LAK ΔSCF on r2SCAN geometries gives an O atom (bonded to 1 Si at 1.66 Å and 3 Al at 1.96 to 2.05 Å; bonded to the added Si; 3.2 Å into the amorphous Al2O3 from the electrode's outer plane) at Si on Al's site (3.1 Å into the amorphous Al2O3 from the electrode's outer plane) in a stack of amorphous Al2O3 layer between (110)-oriented tungsten electrodes with an additional 6.2 oxygen atoms per square nanometre (remark: atoms' shifts narrowly missed their lab check; one small model of the interface; the stack has a lower, rebuilt form; includes a wider rearrangement of the stack) a ΔBE (O 1s, same atom, with defect minus without) of 0.75 eV.

harmonic transition-state theory on optB88-vdW//rev-vdW-DF2 predicts that the reaction Mo(N(CH3)2)4* → Mo(CH3NCH2)(N(CH3)2)3* + H* on Si-terminated Mo5Si3(110) (remark: the same calculation in rev-vdW-DF2 missed its lab check on barriers) has a lg(k_fwd/s⁻¹) at 200 °C of 3.5, a lg(k_fwd/s⁻¹) at 300 °C of 5.2, a lg(k_fwd/s⁻¹) at 400 °C of 6.4, a log10(k_rev/s⁻¹) at 300 °C, per site at unit coverages of 3.4 and a log10 of the reactive sticking coefficient at 300 °C of 0.0.

r2SCAN+rVV10 predicts that the etch step HF(g) → F (on 1 La) + H (on 1 OH), with the surface's La-O parted (HF splitting its H-F bond, starting over La and O) on hydroxylated hexagonal La2O3(0001), with 10.0 OH per nm² (A_cell = 1.20 nm²) (remark: not checked against measurements; no saddle was found; the barrier from the intact adsorbed state is unknown; the surface has many forms, and lower ones may exist; the surface is metastable, as it has a lower form) has an activation barrier with respect to the path's initial configuration of 0.00 eV.

PBEsol on HSE06 geometries predicts that the Pd(Ti) defect in rutile (O2Ti) (charge +1, spin 1/2, about C1 symmetry, nucleus: O with 3 Ti at 1.92 to 2.03 Å, 2.74 Å from the atom with the most spin, mean of 2 alike) (remark: a lower, rearranged state exists) has an isotropic hyperfine interaction with the oxygen-17 nucleus of -3.05 MHz, an A_dip(¹⁷O) (A∥ = A_iso + 2A_dip) of -5.44 MHz, a CQ(¹⁷O) of 1.02 MHz and a N↑ − N↓ in the atom's Voronoi cell of 0.034 electrons.